DFT results

We ran transition-state theory on rev-vdW-DF2//r²SCAN+rVV10 on the reaction C6H17N2Si* → CH2* + C5H15N2Si* at a full inhibitor layer of bis(dimethylamino)dimethylsilane (bound by SiMe2(NMe2)2 → SiC6H17N2* + ½ H2; 1.9 per nm²) on pristine Ru(0001) (1.57 nm² cell) (remark: r2SCAN+rVV10 missed its lab check on layers' densities and losses; with estimated vibrations) and found that its Arrhenius activation energy of the forward reaction (250 °C) is 0.17 eV, its log10 of the rate constant of the forward reaction in s⁻¹ (250 °C) is 11.2 and its log10 of the forward rate per site in s⁻¹, ignoring the reverse reaction (250 °C) is 11.2. We ran transition-state theory on rev-vdW-DF2//r²SCAN+rVV10 on the reaction C3H7O* → C3H6 + OH* at a full inhibitor layer of isopropanol (bound by iPrOH → C3H7O* + ½ H2; 4.0 per nm²) on pristine W(110) (1.48 nm² cell) (remark: r2SCAN+rVV10 missed its lab check on layers' densities and losses; with estimated vibrations) and found that its Arrhenius activation energy of the forward reaction (250 °C) is 0.94 eV, its log10 of the rate constant of the forward reaction in s⁻¹ (250 °C) is 4.4 and its log10 of the reverse rate constant in s⁻¹ (250 °C) is 8.0. We ran transition-state theory on r²SCAN+rVV10 on the reaction C2H5S2* → C2H4 + HS* + S* at a full inhibitor layer of 1,2-ethanedithiol (bound by ethanedithiol → C2H5S2* + ½ H2; 3.4 per nm²) on TiN(100) (clean surface) (1.78 nm² cell) (remark: this method missed its lab check on layers' densities and losses; a structure isn't fully relaxed; the reference surface relaxed to a lower form; with estimated vibrations) and found that its Arrhenius activation energy of the forward reaction (250 °C) is 1.66 eV, its log10 of the prefactor of the forward reaction in s⁻¹ (250 °C) is 14.6, its log10 of the rate constant of the forward reaction in s⁻¹ (250 °C) is -1.4 and its log10 of the forward rate per site in s⁻¹, ignoring the reverse reaction (250 °C) is -1.4. When the reaction C8H20NSi* → CH2* + C7H18NSi* at a full inhibitor layer of butyl(dimethylamino)dimethylsilane (bound by SiMe2(nBu)(NMe2) → SiC8H20N* + ½ H2; 2.0 per nm²) on bare Mo(110) (1.54 nm² cell) is calculated with transition-state theory on rev-vdW-DF2//r²SCAN+rVV10 (remark: r2SCAN+rVV10 missed its lab check on layers' densities and losses; an unconfirmed saddle; with estimated vibrations), the Arrhenius activation energy of the forward reaction (250 °C) is 0.30 eV, the log10 of the rate constant of the forward reaction in s⁻¹ (250 °C) is 10.5 and the log10 of the forward rate per site in s⁻¹, ignoring the reverse reaction (250 °C) is 10.5.